{"formula": "amorphous indium-gallium-zinc oxide with a cation ratio of In:Ga:Zn = 4:1:1", "xc": "DFT-HSE06", "remark": "a learned potential made the glass", "conduction band minimum (CBM) composition, In part [%]": 37, "conduction band minimum (CBM) composition, Ga part [%]": 5, "conduction band minimum (CBM) composition, Zn part [%]": 6, "conduction band minimum (CBM) composition, O part [%]": 52}
{"formula": "2H-tungsten disulfide", "case": "P-for-W substitution, Δμi = 0 for all elements, relative to the elemental phases", "xc": "rev-vdW-DF2 with HSE06 band edges", "remark": "not checked against measurements", "midgap formation energy [eV]": 4.60, "equilibrium charge state for a mid-gap Fermi level [e]": -1}
{"formula": "amorphous 1:1:4 indium-gallium-zinc oxide", "case": "O atom (bonded to 1 Ga and 3 Zn; 2.84 Å from the defect) at interstitial H (charge -1; as a hydroxyl; nearest metals Zn at 2.2 Å, Zn at 2.7 Å, In at 2.7 Å, Zn at 2.7 Å and Zn at 2.8 Å)", "xc": "DFT-r2SCAN", "remark": "such values missed their lab check; a learned potential made the glass; it may ionize in a larger cell; metals trap two of the electrons, and in HSE06 such forms are almost never as stable as charge +1", "¹⁷O QCC (C_Q) [MHz]": -3.26, "quadrupole asymmetry parameter η": 0.20}
{"formula": "amorphous In2O3", "case": "O atom (bonded to 4 In; 3.05 Å from the defect) at an O vacancy (charge +2; the missing O was bonded to 3 In; nearest metals In at 2.5 Å, In at 2.7 Å, In at 2.8 Å, In at 2.9 Å and In at 3.6 Å)", "xc": "HSE06 on r2SCAN geometries", "remark": "such values missed their lab check; a learned potential made the glass", "¹⁷O QCC (C_Q) [MHz]": -1.35}
{"formula": "vacancy-compensated Y-doped Pca2₁ ZrO2, Y on 6.25% of cation sites and vacancies on 1.56% of O sites", "case": "(111) thin film, in-plane biaxial strain -1%, one Zr30Y2O63 quasirandom supercell, homogeneous ferroelectric switching along the polar/spacer layer-exchange path", "xc": "r2SCAN+rVV10", "saddle-point volume per cation site [Å^3]": 33.94, "computed band gap (at the transition state) [eV]": 4.01}
{"formula": "Al segregated at the Σ9 (114)[1-10] symmetric tilt grain boundary in fcc Cu", "case": "A = 1.08 nm² per solute", "xc": "DFT-r2SCAN", "remark": "not checked against measurements", "free surface segregation energy E_seg (bulk Cu substitutional reference, most stable site on either fracture surface, exothermic negative) [eV]": -0.17}
{"formula": "gas-phase dissociative ionization e⁻ + Htfac → tfac + H⁺ + 2 e⁻", "case": "parent molecule: trifluoroacetylacetone (enol), tfac: the neutral radical of the trifluoroacetylacetonato ligand", "xc": "PBE0-D3(BJ)//ωB97X-D3(BJ)", "thermochemical onset at 0 K [eV]": 17.64}
{"formula": "cubic nickel monoaluminide (NiAl)", "sg": "No. 221", "case": "ruthenium on an aluminum site at an antiphase domain boundary lying on (112), R = 1/2[11-1]", "xc": "PBEsol on r2SCAN geometries", "remark": "not checked against measurements; may be too low, as whole planes slid", "E_seg at the site nearest the fault plane, negative for binding [eV]": -0.874}
{"formula": "detachment of the C(CHCH3)CHCHCHCH ring from Ni(cyclo[C(CHCH3)CHCHCHCH])* on Ni(111), with both the ring and Ni remaining adsorbed", "xc": "harmonic transition-state theory on rev-vdW-DF2", "remark": "this method missed its lab check on barriers", "decadic logarithm of the forward rate coefficient in s⁻¹ at 200 °C": 8.7, "decadic logarithm of the forward rate coefficient in s⁻¹ at 300 °C": 9.3, "decadic logarithm of the forward rate coefficient in s⁻¹ at 400 °C": 9.8, "common logarithm of the rate constant of the back reaction in s⁻¹ per site, at 300 °C and unit coverages": 9.9}
{"formula": "β-gallium oxide", "case": "vacancy on the O sublattice, O site with 4 Ga ligands, mean bond length 2.01 Å, net spin moment 0 μB when the charge is +2 and 1 μB when it is +1, metastable geometry at charge +1", "xc": "DFT-r2SCAN", "remark": "one charge is never the lowest (negative U); from an extrapolated curve; such barriers missed their lab check, and real ones can be far lower", "height of the crossing point above the initial-state minimum in the configuration coordinate diagram, electron capture at q = +2 [eV]": 0.12, "Marcus activation energy for electron capture by the defect in charge state +2 [eV]": 0.14}
{"formula": "cyclo[C(CHC)CHCHCHCH] adsorbed on Ru(0001) precovered with 3.9 O per nm²", "case": "slab cell with a surface area of 1.02 nm²", "xc": "rev-vdW-DF2", "remark": "the layer rearranges into a higher form than its reference, and a lower one may exist", "d_min(C–Ru), adsorbate C to surface Ru [Å]": 2.00, "longest C–C bond in the adsorbed species [Å]": 1.48}
{"formula": "zinc-blende GaP", "sg": "F-43m", "case": "interstitial H next to interstitial H, in its lowest form at each charge", "xc": "DD-r2SCAN", "remark": "not checked against measurements", "lowest principal elastic dipole moment at charge 0 (positive sign: defect expands the lattice) [eV]": 2.9, "P2 (q = 0), elastic dipole tensor eigenvalue with P1 ≤ P2 ≤ P3 (positive for expansion) [eV]": 3.6, "P1 in the 0 charge state (elastic dipole principal values ordered P1 ≥ P2 ≥ P3, positive for dilatation of the crystal) [eV]": 3.6}